Simulation summary

| formula | space group | system | theory | remark | result |
|---|---|---|---|---|---|
| Ta2AlC | P63/mmc, hexagonal | beryllium interstitial (Be(i)) | RPBE on r²SCAN geometries | not checked against measurements | solution energy (against bulk Be) 0.88 eV |
| the gas-phase protolysis Al(OH)2F + H2O → Al(OH)3 + HF | - | - | r²SCAN-D4//ωB97X-D3(BJ) | - | reaction enthalpy at 298 K 46.5 kJ/mol |